First-principles data

formula, space group, system, theory, formation energy from the elements [eV atom⁻¹], experiment
orthorhombic Cu2CdSiSe4, Pmn21, -, HSE06, -0.53, -
trigonal Mg4O3(OH)2, P-3m1, -, r2SCAN+rVV10, -2.50, -
cubic TiSb12O20, I23, -, r2SCAN, -1.50, -
tetragonal Zr4IrGa, I422, -, r2SCAN, -0.59, -
trigonal LuSnSbO6, P312, -, r2SCAN, -2.17, -
arsenopyrite (FeAsS), -, -, r2SCANh, -0.23, -
4H-BaRuO3, P63/mmc, no spin, r2SCAN, -2.02, -
Ti4FeSb2, I4/mcm, -, r2SCAN, -0.46, -
rhombohedral Al4C3, -, -, r2SCANh, -0.24, formation enthalpy = -209 kJ/mol (298 K)
monoclinic SrIrO4, C2/c, -, r2SCAN, -1.61, -
orthorhombic AgZnPS4, Pna21, -, HSE06, -0.47, -
monoclinic In2MoO4(TeO3)2, P21/c, -, r2SCAN, -1.63, -
trigonal TiMnFe4, P3m1, -, r2SCAN, -0.02, -
orthorhombic LuMnSn2, Pbam, -, r2SCAN, -0.41, -
tetragonal Sr3Ta2O7, I4/mmm, -, r2SCAN, -3.10, -
orthorhombic Ta3GaC, Cmcm, -, r2SCAN, -0.56, -
rhombohedral Cu2Mn3TiS8, R-3m, -, r2SCAN, -0.93, -
La2Co2Ag, P4/mbm, -, r2SCAN, 0.03, -
hexagonal NaCaP, P-62m, -, r2SCAN, -0.97, -
monoclinic Mg2MnTa2O8, C2/c, -, r2SCAN+U, -3.03, -
orthorhombic Ag2AsSe3, Imm2, -, r2SCAN, -0.10, -
monoclinic CaC5H2O4N2·H2O, P21/c, -, r2SCAN, -0.98, -
tetragonal CaCo2As2, I4/mmm, -, r2SCAN, -0.60, -
Ta6Mo5Mn, Immm, -, r2SCAN, -0.16, -
tetragonal Ga2BiSb, I-42d, -, rev-vdW-DF2, -0.04, -
cubic MoZn3, Pm-3m, -, r2SCAN, -0.08, -
rhombohedral V2NH, R-3m, -, r2SCAN, -0.86, -
Fe2CoAl, F-43m, -, r2SCAN, -0.22, -
Sr3V2O7, I4/mmm, -, r2SCAN+U, -2.99, -
wurtzite CdS, P63mc, -, r2SCAN+rVV10, -0.79, formation enthalpy = -161.9 kJ/mol (hexagonal)
NbFe, R-3m, -, r2SCAN, -0.03, -
orthorhombic Zr3S4, Cmmm, -, r2SCAN, -1.81, -